Computed values

## O vacancy in the interfacial region of orthorhombic HfO2(100) on amorphous SiO2, 0.4 Å inside o-HfO2 from interface #2, site with 2 Hf neighbours
HISS results
remark: one site in one model; a metastable level in HSE06; the same calculation in HSE06 missed its lab check
thermodynamic transition level (+2/+1) with respect to the valence band maximum of orthorhombic HfO2: 5.31 eV
thermodynamic transition level (+1/0) with respect to the valence band maximum of orthorhombic HfO2: 5.27 eV
thermodynamic transition level (0/-1) with respect to the valence band maximum of orthorhombic HfO2: 6.18 eV
thermodynamic transition level (-1/-2) with respect to the valence band maximum of orthorhombic HfO2: 5.99 eV